HSE06 on r2SCAN geometries run on low-density a-InGaZnO4 (ρ = 4.75 g/cm³), Ga atom (bonded to 4 O and 1 H; to 4 O without the defect; 2.00 Å from the defect) at interstitial H (charge -1; as H on metal; nearest metals Ga at 1.6 Å, Ga at 2.0 Å, Ga at 2.8 Å, Zn at 3.3 Å and In at 3.4 Å) (remark: such values missed their lab check; a learned potential made the glass; usually not the lowest form at this charge) finished: nuclear quadrupole coupling constant C_Q of ⁷¹Ga = -17.3 MHz
LAK on r2SCAN geometries run on amorphous Ga2O3, Ga atom (bonded to 6 O; 3.94 Å from the defect) at interstitial H (charge -1; as H on metal; nearest metals Ga at 1.7 Å, Ga at 1.8 Å, Ga at 2.6 Å, Ga at 3.2 Å and Ga at 3.4 Å) (remark: such values missed their lab check; a learned potential made the glass; usually not the lowest form at this charge) finished: nuclear quadrupole coupling constant C_Q of ⁷¹Ga = 11.6 MHz